PZT 50/50 (space group R3m, No. 160), Pb-site Ga, on the 3a site with 9 O neighbours at a mean 2.77 Å
functional: DD-RSH-CAM
nearest-neighbor Ga-O distance (charge state +1): 1.87 angstrom
off-centre displacement of the Ga atom at charge +1: 1.42 angstrom
nearest-neighbor Ga-O distance (charge state -1): 2.12 angstrom
off-centre displacement of the Ga atom at charge -1: 0.27 angstrom